Within MEAM (force field), Fe7Co in Fm-3m, cubic is found to have a shear modulus (Hill average) of 52.97 GPa, a Young's modulus (Hill average) of 145.2 GPa, an elastic constant C11 of 217.6 GPa, an elastic constant C12 of 172.0 GPa, an elastic constant C44 of 92.05 GPa and a highest zone-centre vibration of the computed cell of 265.9 cm⁻¹.